Computed values

At the r2SCAN+D3(BJ) level, BiC2O3 (C2/m) ((100) biaxial strain, ε = -1.6%) shows a volume of 13.5 Å³/atom.